compound	case	functional	remark	net per-cycle Nb growth at 200 °C [atoms/nm²]	net per-cycle Si growth at 200 °C [atoms/nm²]	net per-cycle Nb growth at 300 °C [atoms/nm²]	net per-cycle Si growth at 300 °C [atoms/nm²]	net per-cycle Nb growth at 400 °C [atoms/nm²]	net per-cycle Si growth at 400 °C [atoms/nm²]
thermal ALD of NbSi2 on Si-terminated NbSi2(10-12) from NbF5, then Si3H8	doses: 10 Pa for 2 s then 100 Pa for 10 s, with 5 s purges	a mean-field microkinetic model on optB88-vdW//rev-vdW-DF2 (worse than guessing on published processes)	this model missed its lab check; saturation is unsure, as dense layers rebuild the surface; self-limited growth; the amount may depend on the film's assumed reach	12	24	13	26	12	24